Computed values

GGA-PBEsol gives the Ni7Pd (11-20) surface [R-3m, rhombohedral] (6.3 Å film) a magnetic moment per atom of 0.7 μB/atom.
GGA-PBEsol gives the CrCsSe2 (11-20) surface [R-3m, rhombohedral] (3.9 Å film) a magnetic moment per atom of 0.8 μB/atom.
r²SCAN gives the Ni5Mn (10-10) surface [P-62m, hexagonal] (3.7 Å film) a magnetic moment per atom of 1.3 μB/atom.
N12 predicts that CoZrTiSi2 [F222, orthorhombic] has a magnetic moment per atom of 0.2 μB/atom.
HSE predicts that the SnNiO3 (10-11) surface [R-3, rhombohedral] (8.6 Å film) has a magnetic moment per atom of 0.4 μB/atom.
TASK gives Co3Mn2Ge [Cmmm, orthorhombic] a magnetic moment per atom of 1.7 μB/atom.
GGA-PBEsol gives the Fe3W2Si (10-10) surface [P6_3/mmc, hexagonal] (8.1 Å film) a magnetic moment per atom of 0.8 μB/atom.
HISS gives the MnCs2Br6 (111) surface [Fm-3m, cubic] (12.2 Å film) a magnetic moment per atom of 0.3 μB/atom.
r²SCAN gives Ni3Pt5Fe2 [C2/m, monoclinic] a magnetic moment per atom of 1.1 μB/atom.
vdW-DF gives the Pt2MnSc (100) surface [I4/mmm, tetragonal] (8.2 Å film) a magnetic moment per atom of 1.1 μB/atom.
DFT-LDA gives the U2SbAsSe2 (010) surface [P2_1/m, monoclinic] (4.0 Å film) a magnetic moment per atom of 0.8 μB/atom.
HSE12s predicts that the (010) surface of La2NiPtO6 [P21/c] (5.7 Å film) has a magnetic moment per atom of 0.2 μB/atom.